Calculated properties

Task: estimate the r2SCAN result for YNb5C6 (C2/m).
Answer: formation energy per atom -0.59 eV/atom

Task: estimate the r2SCAN result for the iron cobalt silicide FeCo₂Si₆ (Cmcm, No. 63).
Answer: bulk modulus B_0 183 GPa

Task: estimate the r2SCAN result for AuRhO2 (R-3m).
Answer: calculated bandgap 0.70 eV

Task: estimate the QSGW with the vertex result for Ga4As2S3 (Cmc21).
Answer: QP energy gap at the vertex-corrected QSGW level 3.16 eV and minimum vertical gap E_g,dir at the vertex-corrected QSGW level 3.16 eV

Task: estimate the r2SCAN result for intermetallic Ta₃Re (P4/mmm, No. 123).
Answer: G 111 GPa and Young's modulus 289 GPa

Q: What does r²SCAN+rVV10 give for La₃GeSe₂ (Immm, No. 71)?
A: The total magnetic moment per atom is 0.00 μ_B/atom.

In the lab, GaN (P63mc) shows a formation enthalpy of -0.817 eV/atom (N2 equilibrium pressure).
Q: What does HSE06 give for rock-salt GaN (Fm3̄m, No. 225)?
A: The formation energy per atom is -0.08 eV/atom.

Task: estimate the r2SCAN result for CeHf7O16 (P-1).
Answer: bulk modulus B_0 207 GPa

Q: What does r2SCAN give for In₇GeO₁₂ (R3̄, No. 148)?
A: The intrinsic resistivity at 300 K is 11.6 μΩ·cm.

In experiments on MgO (Fm-3m), the thermal conductivity is 42 W/(m K) (ceramic, 293 K, commercial material).
Q: What does PBEsol give for rock-salt MgO (temperature: 300)?
A: The c-axis lattice thermal conductivity at 300 K (BTE, PBEsol) is 53.64 W/(m K).

Task: estimate the r²SCAN+rVV10 result for the indium gallium nitride InGa₂N₃ (Cc, No. 9).
Answer: lattice contribution to the thermal conductivity along a at 300 K (Boltzmann transport, r2SCAN functional) 66.30 W/(m K), κ_lat,b (300 K, BTE, r2SCAN) 62.37 W/(m K), lattice contribution to the c-axis thermal conductivity at 300 K from Boltzmann transport theory at the r2SCAN level 67.24 W/(m K), thermal-conductivity-weighted median phonon mean free path at 300 K from r2SCAN BTE calculations 375.5 nm, average lattice thermal conductivity κ_L at 300 K without isotope scattering (Boltzmann transport equation, r2SCAN) 69.00 W/(m K) and relative weight of four-phonon processes in the scattering of heat-conducting phonons at 300 K (r2SCAN Boltzmann transport) 3.9 %

Q: What does r2SCAN give for Pb₃GeO₄ (I4̄3m, No. 217)?
A: The volume is 17.7 Å³ per atom.

Task: estimate the r2SCAN result for the sodium molybdenum oxide NaMo₃O₈ (Amm2, No. 38).
Answer: minimum plasma energy over polarizations 1.04 eV, principal plasma energy ratio ħω_p,mid/ħω_p,max 0.71, solar absorptance α_s (flat surface) 40 %, visible light transmission (VLT) at 10 nm film thickness 89 %, −Re(ε)/Im(ε) at a wavelength of 633 nm 2.40 and reflectance at 633 nm 77 %

Task: estimate the r²SCAN+D4 result for Te₂SeO₇ (Pmn2₁, No. 31).
Answer: G 20 GPa and Young's modulus 49 GPa

Q: What does PBEsol give for the (1 0 0) facet of rock-salt GeAs?
A: The surface energy γ is 0.47 J/m².

Q: What does r²SCAN+U give for Li₆Mg₇Ni₁₂Ta₂O₂₇ (P3̄m1, No. 164)?
A: The total magnetic moment per atom is 0.00 μ_B/atom.

Q: What does r2SCAN give for the calcium bismuth manganese telluride Ca₂BiMnTe₄ (Imma, No. 74)?
A: The G is 21 GPa and the Young's modulus is 56 GPa.

Q: What does r2SCAN give for the strontium platinum aluminum germanide SrPtAl₄Ge₂ (P4/mmm, No. 123)?
A: The formation energy per atom is -0.66 eV/atom.

Task: estimate the r2SCAN result for the magnesium vanadium boride MgV₂B₆ (R3̄m, No. 166) (spin-orbit: if heavy).
Answer: r2SCAN resistivity of a square wire of width 8 nm at 300 K, including any spin-orbit correction 50.0 μΩ·cm

Q: What does r²SCAN+rVV10 give for the radium hafnium selenide RaHfSe₃ (P6₃/mmc, No. 194)?
A: The volume is 28.8 Å³ per atom.

Q: What does PBEsol give for the nickel hafnium sulfide Ni₃Hf₇S₁₄ (P3̄, No. 147)?
A: The bulk modulus B_0 is 76 GPa.

Task: estimate the Boltzmann equation in PET-OMat, on a structure that the potential relaxed and DFT didn't result for Fe₂GeO₅ (Imm2, No. 44) (temperature: 300).
Answer: average lattice thermal conductivity at 300 K from the Boltzmann transport equation with a machine-learned potential 14.93 W/(m K), phonon thermal conductivity in the direction of highest conductivity at 300 K from Boltzmann transport calculations with an ML potential 27.40 W/(m K), lowest principal lattice thermal conductivity (LTC) at 300 K from a phonon BTE calculation with a machine learning potential (MLP) 8.68 W/(m K), κ_L,max/κ_L,min at 300 K (MLIP, BTE) 3.16, isotopically pure mean κ_L at 300 K (MLIP, BTE) 15.23 W/(m K) and average fractional linewidth Γ/ω at T = 300 K from the phonon BTE with an ML potential 1.49 %

Task: estimate the r2SCAN result for Cd3Sb2O8 (I41/a).
Answer: calculated density 7.04 g/cm3, decomposition energy (negative if stable) 47 meV/atom and energy of cohesion 3.84 eV/atom

Q: What does HSE06 give for the beryllium tungsten nitride Be₃WN₄ (P4̄3m, No. 215)?
A: The calculated bandgap is 4.51 eV.

Task: estimate the r2SCAN result for the palladium titanium oxide Pd₂TiO₆ (P4₂/mnm, No. 136).
Answer: calculated bandgap 0.29 eV

Task: estimate the r²SCAN+D4 result for the (0001) surface of Y2Hg9Ge4F24 (P-3) (remark: perhaps lowered by a distortion).
Answer: surface energy γ 0.25 J/m²

Task: estimate the vdW-DF-cx, for its lowest face result for 1T-RhTe₂ (P3̄m1, No. 164).
Answer: specific surface energy 0.45 J/m² and WF 5.07 eV

Task: estimate the r2SCAN result for ScNb₃Tc₂Ru₂H (P4/mmm, No. 123).
Answer: bulk modulus B_0 226 GPa

Q: What does r2SCAN give for intermetallic Ni₃InGa₂ (P6̄m2, No. 187)?
A: The bulk modulus B_0 is 134 GPa.

Task: estimate the r²SCAN+U result for PtVO4 (I41md).
Answer: G 107 GPa and Young's modulus 283 GPa

Q: What does r²SCAN+rVV10 give for PbPoO3 (Cc)?
A: The formation energy per atom is -1.18 eV/atom.

Q: What does Boltzmann equation in PET-MAD, on a structure that the potential relaxed and DFT didn't give for AgCuSc2Te4 (R3m) (temperature: 300)?
A: The average fractional linewidth Γ/ω at T = 300 K from the phonon BTE with an ML potential is 8.42 %.